DFT results

When the (110) surface of FePt8 (space group I4/mmm) (11.7 Å film) is calculated with hybrid DFT (HSE06), the computed band gap is 0.00 eV.